Calculated properties

Task: estimate the HSE06 result for SnRuLa3 (010) (P2_1/m) (3.6 Å thick film).
Answer: E_vac − EF 2.22 eV

Task: estimate the HSE06 result for a neutral Pt vacancy in La2PtSi2 (C2/m) (30-atom cell).
Answer: DOS near EF (about ±0.4 eV) 0.483 states/eV per atom

Task: estimate the BEEF-vdW result for neutral Ta on the Te site (TaTe) (site 2 of 3) in W3TaS5Te3 (Pm) (supercell of 24 atoms).
Answer: DOS near EF (about ±0.4 eV) 0.172 states/eV per atom

Q: What does PBEsol give for GaCrCu2O4 (C2/m)?
A: The largest local magnetic moment (spin contribution) is 2.444 Bohr magnetons.

Task: estimate the evGW@r2SCAN result for Al2GaInSb4 (Amm2).
Answer: calculated largest gap near EF 1.186 eV and calculated occupied-unoccupied gap 1.186 eV

Task: estimate the r2SCAN result for AcOH (F-43m).
Answer: E_f -2.38 eV atom⁻¹

Task: estimate the r2SCAN result for Y3AgIn3Ge2 (P31m).
Answer: length of lattice vector a 7.426 Å and cell length c 4.311 Å

Q: What does PBEsol give for a neutral Ir vacancy (VIr) in IrB3 (P6_3/mmc) (supercell of 32 atoms)?
A: The DOS near EF (about ±0.4 eV) is 0.316 states/eV per atom.

Q: What does rev-vdW-DF2 give for Ba incorporated on the Ta sublattice (BaTa) in β-ditantalum nitride (on 1 of 18 sublattice sites)?
A: The DOS near EF (about ±0.4 eV) is 0.364 states/eV per atom.

Task: estimate the PET-OMat-S (machine-learned potential) result for a neutral Zn self-interstitial (Zn_{i}) in ZnCa3 (Cmcm) (supercell size: 24 atoms, chemical potential limit: Ca-rich).
Answer: ΔEf 0.50 eV

Task: estimate the r2SCAN+D3(BJ)-ATM result for HgNaF3 (11-20) (R3c) (8.8 Å thick film).
Answer: VBM depth below vacuum 7.58 eV

Task: estimate the PET-OMat-S (machine-learned potential) result for the (100) surface of HfWO4 (P4/nmm) (5.3 Å film) (remark: doubtful: the cells may differ in a second way, such as a distortion that only some of them made, so their differences needn't come from the stated change).
Answer: surface energy 1.72 J/m²

Q: What does PBEsol+DMFT give for a neutral C vacancy (VC) (next to 6 Hf) in TiHf3C2N2 (P4/mmm) (supercell of 32 atoms)?
A: The long-time d-shell moment in the paramagnet (maximum over sites) is 0.134 Bohr magnetons and the maximum instantaneous local moment of a d shell is 1.487 Bohr magnetons.

Q: What does r2SCAN give for Zn4Pt5W (110) (P4/mmm) (7.9 Å thick film)?
A: The surface energy is 2.03 J/m².

Q: What does optPBE-vdW give for the (100) surface of Ga4P3Sb (I-42m) (5.6 Å film) (remark: doubtful: it includes the strain energy of another functional's geometry)?
A: The surface energy is 0.95 J/m².

Q: What does r2SCAN give for a neutral N interstitial (N_{i}) in SnSc8Sb5 (I-4) (supercell of 28 atoms)?
A: The largest atomic shift in the host crystal is 0.381 Å.